[B3LYP-D4/C-PCM] the intermediate in the aqueous cleavage of the Si-Cl bond of Si(SiH3)3-Cl (a cluster model of silicon after a halogen's etch) by HF2⁻, 4 further explicit waters, etchant at 1 mol/L, associative path; at this point: adduct: Si–Cl_LG distance (LG: leaving group) = 2.701 angstrom, interatomic distance between Si and F in the new bond = 1.732 angstrom, ∠(new bond, bond to LG) = 180 deg
[ωB97X-D3(BJ)] TS of the ligand exchange RuHCl3(g) + SiH4(g) → RuH2Cl2(g) + SiH3Cl(g), singlet-state reaction (remark: spin-contaminated): r(Si–Cl) for the bond being formed = 2.41 angstrom, Mayer bond order of the forming Si-Cl bond = 0.51
[ωB97X-D3(BJ)] the reactant complex of the gas-phase ligand exchange ScCl3 + Si(CH3)3(N(CH3)2) → Sc(N(CH3)2)Cl2 + SiCl(CH3)3, singlet: Si-Cl bond distance (bond that forms during the reaction) = 3.86 angstrom, Mayer bond order for the silicon–chlorine bond established in the course of the reaction = 0.00
[ωB97X-D3(BJ)] entrance-channel complex of the gas-phase CoCl2 + SiH2I2 → CoClI + SiH2ClI exchange reaction, spin quartet: Si-Cl bond distance (bond that forms during the reaction) = 3.61 angstrom, Mayer bond order for the silicon–chlorine bond established in the course of the reaction = 0.04
[ωB97X-D3(BJ)] gas-phase reaction SiCl2I2 + HI → SiClI3 + HCl: bond length r(Si–Cl) (reactant 1, reacting bond) = 2.03 angstrom, Mayer bond order of the reacting Si-Cl bond in the first reactant = 1.25, atomic charge of Si in the first reactant from Hirshfeld population analysis = 0.24 e, internuclear distance of the reacting H–I bond in the second reactant = 1.61 angstrom, BO_Mayer(H–I) of the reacting bond in reactant 2 = 0.99
[ωB97X-D3(BJ)] gas-phase reaction SiHCl2F + HF → SiHClF2 + HCl: bond length r(Si–Cl) (reactant 1, reacting bond) = 2.02 angstrom, Mayer bond order of the reacting Si-Cl bond in the first reactant = 1.22, atomic charge of Si in the first reactant from Hirshfeld population analysis = 0.43 e, internuclear distance of the reacting H–F bond in the second reactant = 0.93 angstrom, BO_Mayer(H–F) of the reacting bond in reactant 2 = 0.97
[ωB97X-D3(BJ)] transition state for the gas-phase protolysis reaction SiHCl2I + HI → SiHClI2 + HCl, singlet-state reaction: r_Si–Cl (breaking bond) = 2.35 angstrom, Si–Cl Mayer BO (bond being broken) = 0.65, r_H–I (breaking bond) = 2.11 angstrom, H–I Mayer BO (bond being broken) = 0.28, r(Si–I) for the bond being formed = 2.74 angstrom, Mayer bond order of the forming Si-I bond = 0.72
[ωB97X-D3(BJ)] the transition state of the gas-phase addition OsO4 + SiH2Cl2 → OsO3(SiH2ClO)Cl, singlet path: r_Si–Cl (breaking bond) = 2.29 angstrom, Si–Cl Mayer BO (bond being broken) = 0.73, r(Os–Cl) for the bond being formed = 2.67 angstrom, Mayer bond order of the forming Os-Cl bond = 0.38, r(Si–O) for the bond being formed = 1.89 angstrom, Mayer bond order of the forming Si-O bond = 0.60
[ωB97X-D3(BJ)] the reactant complex of the gas-phase ligand exchange YCl3 + SiH(CH3)3 → YHCl2 + SiCl(CH3)3, singlet: Si-Cl bond distance (bond that forms during the reaction) = 3.82 angstrom, Mayer bond order for the silicon–chlorine bond established in the course of the reaction = 0.00
[ωB97X-D3(BJ)] reactant complex of the gas-phase ligand exchange NiCl2 + Si(CH3)3(N(CH3)2) → Ni(N(CH3)2)Cl + SiCl(CH3)3, S = 1: Si-Cl bond distance (bond that forms during the reaction) = 3.84 angstrom, Mayer bond order for the silicon–chlorine bond established in the course of the reaction = 0.00
[ωB97X-D3(BJ)] gas-phase silyl-transfer TS leading from the reactants IrCl(CO)3 and Si2Cl6 to the products Ir(SiCl3)(CO)3 and SiCl4, step 1 of 2 on the singlet surface: Si-Cl bond distance (bond that forms during the reaction) = 3.40 angstrom, Mayer bond order for the silicon–chlorine bond established in the course of the reaction = 0.03
[ωB97X-D3(BJ)] TS of the ligand exchange MoHCl3(g) + SiH4(g) → MoH2Cl2(g) + SiH3Cl(g), on the triplet potential energy surface: r(Si–Cl) for the bond being formed = 2.33 angstrom, Mayer bond order of the forming Si-Cl bond = 0.62